DFT results

When In2CuAgS4 (I-42m) ([001], [110] shear strain component = +1.12%) is calculated with DFT-HSE06, the theoretical minimum direct band gap is 1.209 eV, the median energy of optical transitions is 6.520 eV, the elastic strain energy is 0.228 meV/atom and the shear stress σs is 0.336 GPa.